DFT (r2SCAN) run on TiVN (P21/c) finished: Ti-3d N(EF) per eV per Ti atom = 0.59, V-3d N(EF) per eV per V atom = 0.65, N-2p N(EF) per eV per N atom = 0.048
DFT (r2SCAN) run on La2Sn (Pnma) finished: Sn 5p orbital occupancy per atom = 2.9, centroid of the occupied Sn 5p PDOS (EF = 0) = -1.74 eV
DFT (r2SCAN) run on TmRh3B2 (P6/mmm) finished: Rh-site Vzz = 7.07 ×10²¹ V/m², EFG asymmetry parameter η at the Rh site = 0.79, B-site Vzz = -0.47 ×10²¹ V/m², EFG asymmetry parameter η at the B site = 0.00, magnitude of e²qQ/h at the B site = 0.457 MHz, highest B NQR frequency = 0.228 MHz
DFT (r2SCAN) run on Sc2MnPtC (P4/mmm) finished: magnetic moment = 0.00 μB per atom
r²SCAN+rVV10 shifted to the HSE06 gap run on KYPaS4 (Imma) finished: calculated blueshift of the absorption onset from the bandgap = 0.03 eV, threshold energy for direct absorption of 10 per micrometer = 4.54 eV, coefficient of direct absorption for 589 nm light = 2.5 per μm, ideal solar cell efficiency for a 0.5 μm thick absorber with direct absorption only = 20.0 %
DFT (r2SCAN) run on FrSc5S8 (C2/m) finished: Sc 3d orbital occupancy per atom = 1.6, S 3p orbital occupancy per atom = 4.8, normalized first moment of the occupied S 3p projected density of states about the VBM = -2.00 eV
r²SCAN+rVV10 run on K2Ag2GeBr6 (C2/m) finished: energy above the convex hull = 82 meV/atom, energy of cohesion = 2.89 eV per atom, theoretical density = 4.10 g cm⁻³
hybrid DFT (HSE06) run on RbGdBeF6 (P21/m) finished: calculated bandgap = 9.63 eV
DFT (r2SCAN) run on NiAs-type CoS (P63/mmc) finished: Co-3d N(EF) per eV per Co atom = 0.70, S-3p N(EF) per eV per S atom = 0.31
DFT (r2SCAN) run on Ca2Pt2ZnAl (Ibam) finished: average Bader charge of Ca = 1.39 e, average Bader charge of Pt = -2.44 e, average Bader charge of Zn = 0.26 e, average Bader charge of Al = 1.85 e
DFT (r2SCAN) run on Ag4Au4Ge (I4/mmm) finished: ⟨V_Bader⟩(Ag) = 16.0 Å^3, ⟨V_Bader⟩(Au) = 19.1 Å^3, ⟨V_Bader⟩(Ge) = 16.5 Å^3
DFT (r2SCAN) run on Ca2PdSi2 (P4/mbm) finished: ħω_p = 2.74 eV, root-mean-square Fermi velocity = 5.36 ×10⁵ m/s, product of resistivity and mean free path = 37.4 ×10⁻¹⁶ Ω m², smallest principal plasma frequency = 1.74 eV, ωp,max = 3.13 eV, best-axis ρλ = 30.1 ×10⁻¹⁶ Ω m²
r²SCAN+U+rVV10 run on RbMn2Br6 (C2/m) finished: mh at 2° to [001] = 3.8 mₑ, effective mass of holes at 2° to the bc-plane normal = 37 mₑ
DFT (r2SCAN) run on Sr3Ca3Ga4 (Amm2) finished: Js = 0.012 T, spin polarization at EF = 9 %
r²SCAN+rVV10 run on KLaMgBr6 (P-31c) finished: E_form = -1.98 eV per atom
DFT (r2SCAN) run on LaTiTaO6 (C2) finished: single-crystal elastic constant C11 = 177 GPa, single-crystal elastic constant C12 = 67.3 GPa, single-crystal elastic constant C13 = 101 GPa, single-crystal elastic constant C22 = 226 GPa, single-crystal elastic constant C23 = 129 GPa, single-crystal elastic constant C33 = 237 GPa
DFT (r2SCAN) run on Fe3Co3Ni2 (Immm) finished: bandwidth of hyperbolic dispersion = 0.00 eV, mean imaginary part of the interband dielectric function from 800 to 2500 nm = 26
r²SCAN shifted to the HSE06 gap run on Li3NpO4 (I4/mmm) finished: n(0) = 1.95, electronic part of the relative permittivity (εel) = 3.79, index of refraction n for 589 nm light = 1.98, birefringence in the long-wavelength limit = 0.126, birefringence at 589 nm = 0.126, Abbe number = 34
DFT (r2SCAN) run on AlB2-type CaGa2 finished: calculated bandgap = 0.00 eV
DFT (r2SCAN) run on KSrZn2F8 (I-4) finished: Js = 0.064 T, spin polarization at EF = -100 %
DFT (r2SCAN) run on Sc3MnGa3Si2 (P-62m) finished: E_form = -0.61 eV per atom
hybrid DFT (HSE06) run on La2FeSnO6 (R-3) finished: calculated bandgap = 3.02 eV
DFT (r2SCAN) run on Ba2CaCu3O6 (P4/mmm) finished: Cu–O nearest-neighbor distance = 1.76 Å, Ca–O nearest-neighbor distance = 2.46 Å, Ba–O nearest-neighbor distance = 2.80 Å
DFT (r2SCAN) run on ScP3O9 (Cc) finished: rigidity modulus = 39.5 GPa, elastic modulus = 92.6 GPa, negative ratio of transverse to axial strain = 0.17, theoretical density = 2.70 g cm⁻³, bulk modulus (K) = 45.5 GPa, universal anisotropy index A^U = 0.42 [experiment: ScP3O9 (I-43d): density 2.53 g/cm³ (calculated from X-ray cell)]